Calculated properties

With RPBE on rescaled r²SCAN geometries, we obtain for I trapped at a vacancy of C in CTa (space group Fm-3m) (remark: not checked against measurements; the small cell strains the interstitial, raising its energy; the small cell strains the trapped impurity, raising its energy) a log₁₀(N_vac/N_host) for a trapped I fraction of 0.5 at T = 100 °C of -66.7, a log₁₀(N_vac/N_host) for a trapped I fraction of 0.5 at T = 400 °C of -36.6 and a log₁₀(N_vac/N_host) for a trapped I fraction of 0.5 at T = 800 °C of -22.7.

With RPBE on rescaled r²SCAN geometries, we obtain for I trapped at a vacancy of Ta in NTa (space group P-62m) (lowest-energy Ta site) (remark: not checked against measurements; the small cell strains the interstitial, raising its energy; includes the vacancy's move to another kind of site) a log₁₀(N_vac/N_host) for a trapped I fraction of 0.5 at T = 100 °C of -93.7, a log₁₀(N_vac/N_host) for a trapped I fraction of 0.5 at T = 400 °C of -52.2 and a log₁₀(N_vac/N_host) for a trapped I fraction of 0.5 at T = 800 °C of -32.9.